formula, functional, result
substitutional Sb on the P site in freestanding single-layer black phosphorus, rev-vdW-DF2, most stable charge with Fermi level in mid gap 0.00 e
gaseous [BeH2]2, PBE0-D3(BJ), shortest Be-H distance (centre to ligand) 1.335 Å; longest Be-H distance (centre to ligand) 1.480 Å; intrinsic atomic orbital charge on the central Be 1.30 e; Bader charge on the central Be 1.66 e; distance between the two central atoms 2.007 Å